Simulation summary

CsCuIrS3 (space group P21/m)
functional: r2SCAN meta-GGA
theoretical band gap: 0.00 eV

Al1 Hf1 Ir1 Zn1 (space group F-43m, cubic)
functional: HSE06 hybrid DFT
theoretical band gap: 0.37 eV

Ac1 Bi2 Rb3 Se6 (space group C2/m, monoclinic)
functional: r²SCAN+rVV10
theoretical band gap: 2.43 eV

S3 Tl2 Zr1 (space group P2_1/m, monoclinic)
functional: HSE06 hybrid DFT
theoretical band gap: 1.42 eV

Ba3 Ir2 Mg1 O9 (space group P-3m1, trigonal)
functional: r2SCAN meta-GGA
theoretical band gap: 0.00 eV

strontium tantalum oxynitride (SrTaO2N) (space group C222_1, orthorhombic)
functional: HSE06 hybrid DFT
theoretical band gap: 2.10 eV
lab value: SrTaO2N (perovskite, I4/mcm): optical gap 2.1 eV (powder, 298 K, diffuse reflectance onset)

Rb2TcI4Br2 (space group C2/m)
functional: HSE06 hybrid DFT
theoretical band gap: 1.96 eV

Er5 O12 Ru2 (space group C2/m, monoclinic)
functional: r2SCAN meta-GGA
remark: 4f levels left out
theoretical band gap: 1.24 eV

MgAu8Al2 (space group C2/m)
functional: HSE06 hybrid DFT
theoretical band gap: 0.00 eV

CoGa2S4 (space group I-4)
functional: GW (G0W0@r²SCAN)
theoretical band gap: 2.46 eV

Hg1 Li1 O4 P1 (space group I-4, tetragonal)
functional: HSE06 hybrid DFT
theoretical band gap: 3.69 eV

Ce1 Na8 O18 Si6 (space group R-3m, rhombohedral)
functional: HSE06 hybrid DFT
theoretical band gap: 3.95 eV